DFT results

| Compound | Case | Functional | Result |
|---|---|---|---|
| first transition state in the aqueous oxidation of the Ge-Si bond of GeH(OH)2-SiH3 (a cluster model of SiGe) by H2O2 with HCl | 3 further explicit waters, etchant at 1 mol/L, its parts already together, multistep oxidation; at this point: Si-O forms and 2 H transfers | ωB97M-V/SMD//B3LYP-D4 | WBI of the Ge–Si bond to the leaving group 0.68; central Ge atomic charge (IAO) 0.81 e; IAO charge on the leaving Si 0.67 e |
| first transition state in the aqueous cleavage of the Ge-Si bond of Ge(OH)-Si at a corner of a ten-atom cage cut from silicon and capped with H, as on a (111) face, with Si elsewhere (a cluster model of SiGe) by OH⁻ | 3 further explicit waters, etchant at 1 mol/L, associative path; at this point: Ge-O forms | ωB97M-V/SMD//B3LYP-D4 | WBI of the Ge–Si bond to the leaving group 0.86; central Ge atomic charge (IAO) 0.45 e; IAO charge on the leaving Si 0.12 e; Wiberg index of the developing Ge···O bond 0.19 |
| the second transition state in the aqueous cleavage of the Ge-Si bond of Ge(SiH3)(OH)2-SiH3 (a cluster model of SiGe) by OH⁻ | no further explicit waters, etchant at 1 mol/L, associative path; at this point: Ge-Si breaks | ωB97M-V/SMD//B3LYP-D4 | WBI of the Ge–Si bond to the leaving group 0.07; central Ge atomic charge (IAO) 1.31 e; IAO charge on the leaving Si -0.31 e |